First-principles data

We ran PBEsol ΔSCF on r²SCAN+rVV10 geometries on a surface Hf atom (bonded to 4 O and 2 F, and to F of the adsorbate; 0.9 Å below the adsorbate-free surface's top heavy atom) beside intact adsorbed SiF4 on fluorinated monoclinic HfO2(001), with 7.6 bridging F per nm² (coverage 0.95 per nm²) (remark: its lab check passed, but had no case like this; one of several forms of this termination; the surface is metastable, as it has a lower form; at best metastable, as a reacted form is lower; less sure for a transition metal in a compound) and found that its XPS chemical shift of Hf 4f7/2 from the substrate component is 0.39 eV.